| Compound | System | Functional | Remark | Thermodynamic threshold (T = 0 K) [eV] |
|---|---|---|---|---|
| the gas-phase dissociative ionization e⁻ + MoO2Cl(NMe2) → MoO2Cl⁺ + NMe2 + 2 e⁻ | - | r2SCAN-D4//ωB97X-D3(BJ) | not checked against measurements | 12.85 |
| the gas-phase dissociative ionization e⁻ + MoEtCl → MoCl + C2H5⁺ + 2 e⁻ | - | ωB97M-V//ωB97X-D3(BJ) | not checked against measurements | 10.46 |
| gas-phase ion-pair formation e⁻ + HfCp2(OMe) → HfCp2⁺ + OCH3⁻ + e⁻ | - | B2GP-PLYP-D3(BJ)//ωB97X-D3(BJ) | not checked against measurements | 8.94 |
| gas-phase dissociative ionization e⁻ + AlMe(OEt) → Al(OEt) + CH3⁺ + 2 e⁻ | - | r2SCAN-D4//ωB97X-D3(BJ) | not checked against measurements | 11.63 |
| gas-phase reaction e + Si(NH₂)₂ → NH₂⁺ + Si(NH₂) + 2e | - | ωB97M-V//ωB97X-D3(BJ) | not checked against measurements | 15.45 |
| gas-phase dissociative ionization e⁻ + GeH3(OSiMe3) → GeH3⁺ + OSiMe3 + 2 e⁻ | - | B2GP-PLYP-D3(BJ)//ωB97X-D3(BJ) | not checked against measurements | 12.45 |
| the gas-phase dissociative ionization e⁻ + SnCl2Br2 → SnClBr2⁺ + Cl + 2 e⁻ | - | r2SCAN-D4//ωB97X-D3(BJ) | not checked against measurements | 11.88 |
| dissociative ionization of gaseous BH₂(AsH₃) by electron impact to give rearranged BH(AsH₃)⁺, neutral H and 2 outgoing electrons | - | ωB97M-V//ωB97X-D3(BJ) | not checked against measurements; the neutral has a lower form | 10.42 |
| gas-phase dissociative ionization e⁻ + InMe2(O2CH) → InMe(O2CH) + CH3⁺ + 2 e⁻ | - | CCSD(T)//ωB97X-D3(BJ) | not checked against measurements | 12.61 |
| gas-phase dissociative electron attachment e⁻ + LaMeCl2 → LaCl2⁻ + CH3 | - | CCSD(T)//ωB97X-D3(BJ) | not checked against measurements | 1.30 |
| gas-phase dissociative electron attachment e⁻ + WF6(NHMe2) → WF6⁻ + HNMe2 | - | PBE0-D3(BJ)//ωB97X-D3(BJ) | not checked against measurements | -2.35 |
| gas-phase dissociative ionization e⁻ + SiMe2(OiPr) → SiMe(OiPr)⁺ + CH3 + 2 e⁻ | - | ωB97M-V//ωB97X-D3(BJ) | not checked against measurements | 9.82 |
| the gas-phase dissociative electron attachment e⁻ + ZrCl3(OCH2CF3) → ZrCl2(OCH2CF3)⁻ + Cl | - | r2SCAN-D4//ωB97X-D3(BJ) | not checked against measurements | 4.03 |
| Ti⁺ + F⁻ ion-pair channel in gas-phase electron–TiF collisions | - | r2SCAN-D4//ωB97X-D3(BJ) | not checked against measurements | 9.40 |
| dissociative ionization of gaseous SiCl₃(OCH₂CF₃) to SiCl₃⁺ + OCH₂CF₃ + 2e⁻ by electron impact | - | B2GP-PLYP-D3(BJ)//ωB97X-D3(BJ) | not checked against measurements | 12.85 |
| gas-phase dissociative ionization e⁻ + TiCpH3 → TiH3⁺ (rearranged) + Cp + 2 e⁻ | - | CCSD(T)//ωB97X-D3(BJ) | not checked against measurements; a large triples correction | 11.51 |
| gas-phase dissociative electron attachment e⁻ + AcOnBu → CH3CH2CH2CH2O + CH3CO⁻ | parent molecule: butyl acetate | ωB97M-V//ωB97X-D3(BJ) | not checked against measurements | 3.80 |
| gas-phase DEA reaction ZnHCl + e⁻ → ZnH + Cl⁻ | - | ωB97M-V//ωB97X-D3(BJ) | not checked against measurements | 1.06 |
| gas-phase ion-pair formation e⁻ + Ti(NCO)(OMe)3 → Ti(OMe)3⁺ + NCO⁻ + e⁻ | - | r2SCAN-D4//ωB97X-D3(BJ) | not checked against measurements | 7.57 |
| gas-phase ion-pair formation e⁻ + SiMe(NH2)2 → Si(NH2)2⁺ + CH3⁻ + e⁻ | - | CCSD(T)//ωB97X-D3(BJ) | not checked against measurements | 9.82 |
| gas-phase dissociative ionization e⁻ + SiH2F(NsBu2) → SiH2F⁺ + NsBu2 + 2 e⁻ | - | ωB97M-V//ωB97X-D3(BJ) | not checked against measurements | 12.17 |
| gas-phase dissociative electron attachment e⁻ + ZrEtCl3 → ZrEtCl2 + Cl⁻ | - | B2GP-PLYP-D3(BJ)//ωB97X-D3(BJ) | not checked against measurements | 1.64 |
| the gas-phase dissociative ionization e⁻ + GeHFCl2 → GeFCl2⁺ + H + 2 e⁻ | - | PBE0-D3(BJ)//ωB97X-D3(BJ) | not checked against measurements | 12.18 |
| reaction C₂F₃Br(g) + e⁻ → CF₂CBr⁺(g) + F⁻(g) + e⁻ | parent molecule: bromotrifluoroethylene | PBE0-D3(BJ)//ωB97X-D3(BJ) | not checked against measurements; a ground state's spin is unsure | 10.96 |
| dissociative ionization of gaseous InCl₃(AsH₃) to InCl₃⁺ + AsH₃ + 2e⁻ by electron impact | - | CCSD(T)//ωB97X-D3(BJ) | not checked against measurements | 11.68 |
| the gas-phase dissociative ionization e⁻ + AlCl2(SMe) → AlCl(SMe)⁺ + Cl + 2 e⁻ | - | PBE0-D3(BJ)//ωB97X-D3(BJ) | not checked against measurements | 12.19 |
| gas-phase dissociative ionization e⁻ + Hf(NH2)2(NMe2) → Hf(NH2)(NMe2)⁺ + NH2 + 2 e⁻ | - | B2GP-PLYP-D3(BJ)//ωB97X-D3(BJ) | not checked against measurements | 10.25 |
| F-loss channel forming Al(OH)₂⁻ in DEA to gaseous AlF(OH)₂ | - | PBE0-D3(BJ)//ωB97X-D3(BJ) | not checked against measurements | 5.15 |
| gas-phase DEA reaction InCl₂(NH₃) + e⁻ → InCl(NH₃) + Cl⁻ | - | B2GP-PLYP-D3(BJ)//ωB97X-D3(BJ) | not checked against measurements | -1.32 |
| gas-phase dissociative ionization e⁻ + Ge(NHMe)(NEtMe) → Ge(NEtMe)⁺ + NHMe + 2 e⁻ | - | r2SCAN-D4//ωB97X-D3(BJ) | not checked against measurements | 9.43 |
| the gas-phase dissociative ionization e⁻ + MgCl(NH2) → MgCl⁺ + NH2 + 2 e⁻ | - | ωB97M-V//ωB97X-D3(BJ) | not checked against measurements | 11.23 |
| gas-phase dissociative ionization e⁻ + GaH(NEtMe) → GaH⁺ + NEtMe + 2 e⁻ | - | PBE0-D3(BJ)//ωB97X-D3(BJ) | not checked against measurements | 9.96 |